With LDA, we obtain for a neutral Li-on-Hg antisite in CsCl-type LiHg (Pm-3m) (32-atom cell, Hg-rich) (remark: doubtful: it includes the strain energy of another functional's geometry) a defect formation energy of 1.39 eV. With GGA-PBE, we obtain for a (10-11)-oriented surface of corundum-type indium oxide (R-3c) (9.2 Å thick layer) a surface energy of 1.32 J/m2. With GGA-PBE, we obtain for the (100) surface of Pd4S (P-421c) (5.2 Å film) a surface energy of 0.87 J/m2. Calculations on MoGe (P6/mmm) with LDA (remark: doubtful: it includes the strain energy of another functional's geometry) yield an energy of formation of 0.04 eV/atom. With BLYP, we obtain for PbCdSSe (R3m) a calculated smallest direct gap of 1.323 eV. Calculations on the (10-10) surface of wurtzite InN (P63mc) (12.2 Å film) with GGA-PBEsol yield an ionization energy of 5.19 eV. Calculations on Co substituting for Ru in marcasite-type RuAs2 (Pnnm) (1 in 8) with GGA-PBE yield a largest spin moment on one atom of 0.669 μB. With PET-MAD-S 1.6 (machine-learned potential), we obtain for Y3ScCu4 (Im-3m) an energy of formation of -0.23 eV/atom. Calculations on a neutral Co-on-Sn antisite defect in Ru2CoSn (Fm-3m) (supercell of 32 atoms) with rSCAN yield a density of states within about 0.4 eV of the Fermi level of 0.825 states/eV per atom, a spin polarisation near the Fermi level of -36.09 %, a net spin moment of the cell of 33.56 μB and a largest spin moment on one atom of 2.293 μB. With LDA, we obtain for the (10-10) surface of CrGeTe2 (P-3m1) (3.6 Å film) a density of states within about 0.2 eV of the Fermi level of 0.575 states/eV per atom, a spin polarisation near the Fermi level of 62.60 % and a largest spin moment on one atom of 4.195 μB. As measured, ZrSi2 (Cmcm) has a work function of 3.95 eV. With GGA-PBEsol, we obtain for a (001)-oriented surface of C49 zirconium disilicide (3.7 Å thick layer) a work function of 4.23 eV. Calculations on Te-site Sb in a sheet of indium monotelluride (InTe) (1/18 substitution) with r²SCAN yield a substitution energy of 1.52 eV.